DFT results

wurtzite ZnO [P63mc], Br on O's site, charge +1, no free-carrier scattering, averaged over directions by HSE06 (partly with r2SCAN force constants) + T-matrix and Boltzmann transport (remark: the same calculation in r2SCAN missed its lab check on dopants that give free carriers; the defect's scattering is probably a little low) -> lattice thermal conductivity at 300 K for a defect concentration of 1 × 10¹⁷ cm⁻³ 54.1 W m⁻¹ K⁻¹, phonon thermal conductivity at 300 K and a defect density of 1 × 10¹⁸ cm⁻³ 53.5 W m⁻¹ K⁻¹, phonon thermal conductivity at 300 K and a defect density of 1 × 10¹⁹ cm⁻³ 48.9 W m⁻¹ K⁻¹, 300 K lattice thermal conductivity at a defect density of 1E20 cm-3 33.4 W m⁻¹ K⁻¹, κ$_{ph}$ (T = 300 K, n$_{def}$ = 1 × 10²¹ cm⁻³) 15.0 W m⁻¹ K⁻¹
AlN, interstitial Fe atom, defect charge +3, spin moment 1 μ$_B$, scattering by free carriers excluded, direction-averaged by HSE06 (partly with r2SCAN force constants) + T-matrix and Boltzmann transport (remark: the same calculation in r2SCAN missed its lab check on dopants that give free carriers; the defect's scattering is probably a little low; leaves out scattering by the defect's spin or reorientation) -> lattice thermal conductivity at 300 K for a defect concentration of 1 × 10¹⁷ cm⁻³ 339 W m⁻¹ K⁻¹, phonon thermal conductivity at 300 K and a defect density of 1 × 10¹⁸ cm⁻³ 333 W m⁻¹ K⁻¹, phonon thermal conductivity at 300 K and a defect density of 1 × 10¹⁹ cm⁻³ 287 W m⁻¹ K⁻¹, 300 K lattice thermal conductivity at a defect density of 1E20 cm-3 152 W m⁻¹ K⁻¹, κ$_{ph}$ (T = 300 K, n$_{def}$ = 1 × 10²¹ cm⁻³) 51.2 W m⁻¹ K⁻¹
4H-CSi [#186], Mo substitutional on Si, 4H polytype, quasi-cubic silicon site, q = +1, 1 unpaired spin, without phonon-carrier scattering, orientation-averaged by PBEsol (partly with r2SCAN force constants) + T-matrix and Boltzmann transport (remark: the same calculation in r2SCAN missed its lab check on dopants that give free carriers; the defect's scattering is probably a little low; leaves out scattering by the defect's spin or reorientation; rough, as its electronic state depends on the k-points; the force constants are rough; sensitive to a small gap between the defect's levels) -> lattice thermal conductivity at 300 K for a defect concentration of 1 × 10¹⁷ cm⁻³ 421 W m⁻¹ K⁻¹, phonon thermal conductivity at 300 K and a defect density of 1 × 10¹⁸ cm⁻³ 389 W m⁻¹ K⁻¹, phonon thermal conductivity at 300 K and a defect density of 1 × 10¹⁹ cm⁻³ 286 W m⁻¹ K⁻¹, 300 K lattice thermal conductivity at a defect density of 1E20 cm-3 147 W m⁻¹ K⁻¹
zinc-blende AlP, B substitutional on P, uncharged, 2 unpaired e⁻ by PBEsol (partly with r2SCAN force constants) + T-matrix and Boltzmann transport (remark: the same calculation in r2SCAN missed its lab check; leaves out scattering by the defect's spin or reorientation; rough, as its electronic state depends on the k-points) -> lattice thermal conductivity at 300 K for a defect concentration of 1 × 10¹⁷ cm⁻³ 82.3 W m⁻¹ K⁻¹, phonon thermal conductivity at 300 K and a defect density of 1 × 10¹⁸ cm⁻³ 79.6 W m⁻¹ K⁻¹, phonon thermal conductivity at 300 K and a defect density of 1 × 10¹⁹ cm⁻³ 65.3 W m⁻¹ K⁻¹, 300 K lattice thermal conductivity at a defect density of 1E20 cm-3 34.7 W m⁻¹ K⁻¹, κ$_{ph}$ (T = 300 K, n$_{def}$ = 1 × 10²¹ cm⁻³) 11.9 W m⁻¹ K⁻¹
GaInO$_4$Zn [#160], Rh substitutional on In, direction-averaged, ordered cell, neutral charge state by HSE06 (partly with r2SCAN force constants) + T-matrix and Boltzmann transport (remark: the same calculation in r2SCAN missed its lab check; the real, disordered material conducts heat much less well) -> lattice thermal conductivity at 300 K for a defect concentration of 1 × 10¹⁷ cm⁻³ 24.6 W m⁻¹ K⁻¹, phonon thermal conductivity at 300 K and a defect density of 1 × 10¹⁸ cm⁻³ 24.6 W m⁻¹ K⁻¹, phonon thermal conductivity at 300 K and a defect density of 1 × 10¹⁹ cm⁻³ 24.5 W m⁻¹ K⁻¹, 300 K lattice thermal conductivity at a defect density of 1E20 cm-3 23.4 W m⁻¹ K⁻¹, κ$_{ph}$ (T = 300 K, n$_{def}$ = 1 × 10²¹ cm⁻³) 18.6 W m⁻¹ K⁻¹
β-N$_4$Si$_3$, As substitutional on N, Wyckoff 6h (N), charge -2, As off-centre, without free-carrier scattering, 1e20 cm⁻³ defects, averaged over crystal directions by r2SCAN + T-matrix and Boltzmann transport (remark: this method missed its lab check on dopants that give free carriers; the defect's scattering is probably a little low; may not be converged in the phonon mesh; this method makes the pure crystal's conductivity far too high) -> lattice thermal conductivity at 300 K with a boundary scattering length of 20 nm 14.6 W m⁻¹ K⁻¹, lattice thermal conductivity at 300 K with a boundary scattering length of 100 nm 24.1 W m⁻¹ K⁻¹, lattice thermal conductivity at 300 K with a boundary scattering length of 1000 nm 37.4 W m⁻¹ K⁻¹
β-Ga$_2$O$_3$ [#12], Ni substitutional on Ga, defect of charge +1 on the octahedral gallium site, ignoring scattering by free electrons and holes, mean over crystal directions by PBEsol (partly with r2SCAN force constants) + T-matrix and Boltzmann transport (remark: the same calculation in r2SCAN missed its lab check on dopants that give free carriers; the defect's scattering is probably a little low; the change in the bonds probably reaches beyond the atoms calculated) -> lattice thermal conductivity at 300 K for a defect concentration of 1 × 10¹⁷ cm⁻³ 17.0 W m⁻¹ K⁻¹, phonon thermal conductivity at 300 K and a defect density of 1 × 10¹⁸ cm⁻³ 17.0 W m⁻¹ K⁻¹, phonon thermal conductivity at 300 K and a defect density of 1 × 10¹⁹ cm⁻³ 16.8 W m⁻¹ K⁻¹, 300 K lattice thermal conductivity at a defect density of 1E20 cm-3 15.8 W m⁻¹ K⁻¹, κ$_{ph}$ (T = 300 K, n$_{def}$ = 1 × 10²¹ cm⁻³) 11.3 W m⁻¹ K⁻¹
diamond (C), interstitial Li atom, uncharged, spin magnetic moment 1 μ$_B$ by HSE06 (partly with r2SCAN force constants) + T-matrix and Boltzmann transport (remark: the same calculation in r2SCAN missed its lab check; leaves out scattering by the defect's spin or reorientation; from a small supercell, whose images affect the defect strongly) -> lattice thermal conductivity at 300 K for a defect concentration of 1 × 10¹⁷ cm⁻³ 2610 W m⁻¹ K⁻¹, phonon thermal conductivity at 300 K and a defect density of 1 × 10¹⁸ cm⁻³ 2540 W m⁻¹ K⁻¹, phonon thermal conductivity at 300 K and a defect density of 1 × 10¹⁹ cm⁻³ 2100 W m⁻¹ K⁻¹, 300 K lattice thermal conductivity at a defect density of 1E20 cm-3 1140 W m⁻¹ K⁻¹, κ$_{ph}$ (T = 300 K, n$_{def}$ = 1 × 10²¹ cm⁻³) 518 W m⁻¹ K⁻¹
SeZn, N substitutional on Se, defect charge -1, carrier-phonon scattering not included by HSE06 (partly with r2SCAN force constants) + T-matrix and Boltzmann transport (remark: the same calculation in r2SCAN missed its lab check on dopants that give free carriers; the defect's scattering is probably a little low) -> lattice thermal conductivity at 300 K for a defect concentration of 1 × 10¹⁷ cm⁻³ 17.5 W m⁻¹ K⁻¹, phonon thermal conductivity at 300 K and a defect density of 1 × 10¹⁸ cm⁻³ 17.5 W m⁻¹ K⁻¹, phonon thermal conductivity at 300 K and a defect density of 1 × 10¹⁹ cm⁻³ 17.0 W m⁻¹ K⁻¹, 300 K lattice thermal conductivity at a defect density of 1E20 cm-3 14.0 W m⁻¹ K⁻¹, κ$_{ph}$ (T = 300 K, n$_{def}$ = 1 × 10²¹ cm⁻³) 7.81 W m⁻¹ K⁻¹
AsGa, interstitial Ti atom, charge state +1, 3 unpaired electrons, free-carrier scattering neglected, defect concentration 1 × 10²⁰ cm⁻³ by HSE06 (partly with r2SCAN force constants) + T-matrix and Boltzmann transport (remark: the same calculation in r2SCAN missed its lab check on dopants that give free carriers; the defect's scattering is probably a little low; leaves out scattering by the defect's spin or reorientation) -> lattice thermal conductivity at 300 K with a boundary scattering length of 20 nm 5.50 W m⁻¹ K⁻¹, lattice thermal conductivity at 300 K with a boundary scattering length of 100 nm 11.2 W m⁻¹ K⁻¹, lattice thermal conductivity at 300 K with a boundary scattering length of 1000 nm 21.0 W m⁻¹ K⁻¹
alpha-Al$_2$O$_3$ [#167], interstitial Fe atom, q = +1, S = 3/2, without phonon–carrier scattering, orientational average by HSE06 (partly with r2SCAN force constants) + T-matrix and Boltzmann transport (remark: the same calculation in r2SCAN missed its lab check on dopants that give free carriers; the defect's scattering is probably a little low; leaves out scattering by the defect's spin or reorientation) -> lattice thermal conductivity at 300 K for a defect concentration of 1 × 10¹⁷ cm⁻³ 37.3 W m⁻¹ K⁻¹, phonon thermal conductivity at 300 K and a defect density of 1 × 10¹⁸ cm⁻³ 37.1 W m⁻¹ K⁻¹, phonon thermal conductivity at 300 K and a defect density of 1 × 10¹⁹ cm⁻³ 35.5 W m⁻¹ K⁻¹, 300 K lattice thermal conductivity at a defect density of 1E20 cm-3 26.9 W m⁻¹ K⁻¹, κ$_{ph}$ (T = 300 K, n$_{def}$ = 1 × 10²¹ cm⁻³) 12.9 W m⁻¹ K⁻¹
wurtzite GaN [P63mc], La on Ga's site, charge +1, 1 unpaired electron, no free-carrier scattering, 1e20 defects/cm³, averaged over directions by r2SCAN + T-matrix and Boltzmann transport (remark: this method missed its lab check on dopants that give free carriers; leaves out scattering by the defect's spin or reorientation; rough, as its electronic state depends on the k-points; sensitive to a small gap between the defect's levels) -> lattice thermal conductivity κ$_L$ at 300 K in the mass-only approximation for defect scattering 144 W m⁻¹ K⁻¹
BN [#216], Cu substitutional on B, defect charge -1, spin moment 1 μ$_B$, 1×10²⁰ defects per cm³, phonon-electron scattering not included by r2SCAN + T-matrix and Boltzmann transport (remark: this method missed its lab check on dopants that give free carriers; leaves out scattering by the defect's spin or reorientation; rough, as its electronic state depends on the k-points; the force constants are rough) -> lattice thermal conductivity κ$_L$ at 300 K in the mass-only approximation for defect scattering 366 W m⁻¹ K⁻¹
zinc-blende Ge$_{0.5}$Si$_{0.5}$ [#216], Ir substitutional on Ge, ordered model, charge q = 0, spin moment 1 μ$_B$ by PBEsol (partly with r2SCAN force constants) + T-matrix and Boltzmann transport (remark: the same calculation in r2SCAN missed its lab check; leaves out scattering by the defect's spin or reorientation; rough, as it's largely extrapolated to long waves; from a small supercell, whose images affect the defect strongly; the real, disordered material conducts heat much less well) -> κ$_{ph}$ (T = 300 K, n$_{def}$ = 1 × 10²¹ cm⁻³) 10.2 W m⁻¹ K⁻¹
baddeleyite-type HfO$_2$, Mg substitutional on Hf, defect charge +1, spin moment 1 μ$_B$, n$_{def}$ = 1×10²⁰ cm⁻³, scattering by free carriers excluded, direction-averaged by r2SCAN + T-matrix and Boltzmann transport (remark: this method missed its lab check on dopants that give free carriers; the defect's scattering is probably a little low; leaves out scattering by the defect's spin or reorientation; the host's anharmonic force constants fit less well than usual; rough, as a distortion around the defect is nearly unstable) -> phonon thermal conductivity at 300 K with defect-induced force-constant changes but no mass difference 8.38 W m⁻¹ K⁻¹
zinc-blende AlAs [F-43m], Ge on As's site, charge +1, 2 unpaired electrons, no free-carrier scattering, 1e20 defects/cm³ by PBEsol (partly with r2SCAN force constants) + T-matrix and Boltzmann transport (remark: the same calculation in r2SCAN missed its lab check on dopants that give free carriers; leaves out scattering by the defect's spin or reorientation; rough, as its electronic state depends on the k-points; sensitive to a small gap between the defect's levels) -> lattice thermal conductivity κ$_L$ at 300 K in the mass-only approximation for defect scattering 70.4 W m⁻¹ K⁻¹
AsIn, Br substitutional on As, defect charge +2, carrier-phonon scattering not included by r2SCAN + T-matrix and Boltzmann transport (remark: this method missed its lab check on dopants that give free carriers; the defect's scattering is probably a little low; the host's gap nearly or wholly closes in this functional) -> lattice thermal conductivity at 300 K for a defect concentration of 1 × 10¹⁷ cm⁻³ 24.1 W m⁻¹ K⁻¹, phonon thermal conductivity at 300 K and a defect density of 1 × 10¹⁸ cm⁻³ 23.8 W m⁻¹ K⁻¹, phonon thermal conductivity at 300 K and a defect density of 1 × 10¹⁹ cm⁻³ 21.1 W m⁻¹ K⁻¹, 300 K lattice thermal conductivity at a defect density of 1E20 cm-3 12.7 W m⁻¹ K⁻¹, κ$_{ph}$ (T = 300 K, n$_{def}$ = 1 × 10²¹ cm⁻³) 5.51 W m⁻¹ K⁻¹